Calculated properties

Pd4GeSi3 (space group R3) by TPSS (remark: doubtful: it includes the strain energy of another functional's geometry) => formation energy -0.39 eV per atom
Nowotny–Juza lithium zinc phosphide, +1% isotropic strain within the (001) plane by DFT-PBEsol => static dielectric constant 15.6 [observed: unstrained LiZnP (zincblende, F-43m): static permittivity = 9.6]
t-zirconia by PET-MAD-S 1.6 (machine-learned potential) => shear modulus (Hill average) 68.74 GPa, Young's modulus (Hill average) 183.0 GPa, elastic constant C11 372.1 GPa, elastic constant C12 207.1 GPa, elastic constant C13 57.44 GPa, elastic constant C33 292.3 GPa [observed: Young's modulus = 207 GPa (tetragonal, ceramic); ZrO2 (monoclinic, P21/c): shear modulus = 96 GPa (polycrystal, 298 K)]
B2 CuZn, -2.4% isotropic strain within the (110) plane by DFT-r2SCAN => density 8.845 g/cm³, mean distance to the nearest neighbour 2.471 Å, shortest distance from Cu to its first shell of neighbours 2.471 Å, longest distance from Cu to its first shell of neighbours 2.541 Å, strain normal to the (110) plane 1.746 % [observed: unstrained CuZn (zhanghengite, Pm-3m): density = 8.32 g/cm³ (calculated from X-ray cell)]